First-principles data

AlCu(221) [Pm-3m] by r2SCAN meta-GGA -> γ_surf 1.02 J/m2
Mn2Pd4AlSn [R-3m], (11-23) surface by r2SCAN meta-GGA -> γ_surf 1.39 J/m2
Zr2SrO5(001) [Pnma] by r2SCAN meta-GGA -> γ_surf 0.96 J/m2
AgPN2 [I-42d], (101) surface by r²SCAN+rVV10 (remark: may be polar) -> γ_surf 1.83 J/m2
MnSb3(100) [Im-3] by r2SCAN meta-GGA -> γ_surf 0.53 J/m2
Pb2Ni2NbSc(0001) [R3m], non-spin-polarized by r2SCAN meta-GGA (remark: may be polar) -> γ_surf 1.48 J/m2
Sr4LaO10B3(010) [Cm] by r2SCAN meta-GGA (remark: perhaps lowered by a distortion) -> γ_surf 1.89 J/m2
Co5Si2B [I4/mcm], (001) surface by r2SCAN meta-GGA -> γ_surf 2.00 J/m2
BiCd4O10B3(20-1) [Cm] by r2SCAN meta-GGA -> γ_surf 0.55 J/m2
Ni2USi2(104) [I4/mmm] by r2SCAN meta-GGA -> γ_surf 1.79 J/m2
Sn4Rh6Ac(10-10) [P-6m2] by r2SCAN meta-GGA -> γ_surf 1.52 J/m2
Ta4SiB(110) [P4/mcc] by r2SCAN meta-GGA -> γ_surf 3.42 J/m2
Mn7Zr6(11-1) [C2/m] by r²SCAN+rVV10 -> γ_surf 2.03 J/m2
CuCo2Ge2(210) [Pnma] by r2SCAN meta-GGA -> γ_surf 1.23 J/m2
Re4PrSi2(010) [Cmmm] by DFT (PBEsol) -> γ_surf 1.72 J/m2
Au4HfLi(10-1) [C2/m] by r2SCAN meta-GGA -> γ_surf 1.17 J/m2